ZrCl4/(2×2)-O/Pt(111) with a quarter monolayer of fcc-site O, coverage 0.94 × 10¹⁴ cm⁻², molecular state by r²SCAN+rVV10 (remark: a bond of the surface opens) → shortest bond from adsorbate Zr to surface Pt 3.23 Å, shortest bond from adsorbate Cl to surface Pt 2.42 Å, shortest bond from adsorbate Zr to surface O 1.86 Å, largest change in Zr-Cl bond length on adsorption 0.251 Å